crystal  symmetry  functional  result
Pd3MgCa4  I4/mcm, tetragonal  r2SCAN meta-GGA  resistivity times mean free path along worst axis 28.9 ×10⁻¹⁶ Ω m²
Sc2GeP  Cmcm, orthorhombic  r2SCAN meta-GGA  resistivity times mean free path along worst axis 53.1 ×10⁻¹⁶ Ω m²
In3CuSr2  Cm, monoclinic  r2SCAN meta-GGA  resistivity times mean free path along worst axis 28.3 ×10⁻¹⁶ Ω m²
Nb2AuB2  Cmmm  r2SCAN meta-GGA  resistivity times mean free path along worst axis 24.5 ×10⁻¹⁶ Ω m²
In3ZnLa3  C2/m, monoclinic  r2SCAN meta-GGA  resistivity times mean free path along worst axis 58.0 ×10⁻¹⁶ Ω m²; spin polarisation of current 2 %
vanadium diantimonide  Fddd, orthorhombic  r2SCAN meta-GGA  resistivity times mean free path along worst axis 194 ×10⁻¹⁶ Ω m²
Mg4In7Ga  P-1  r2SCAN meta-GGA  resistivity times mean free path along worst axis 12.9 ×10⁻¹⁶ Ω m²
BiAuSb  C2, monoclinic  r2SCAN+rVV10  resistivity times mean free path along worst axis 101 ×10⁻¹⁶ Ω m²